DFT results

[r2SCAN] zirconium ruthenium antimonide (Zr5Ru6Sb) in Immm, no. 71: average imaginary part of the interband relative permittivity (800–2500 nm) = 28
[r2SCAN] NiRhAs4 in P21/c: average imaginary part of the interband relative permittivity (800–2500 nm) = 27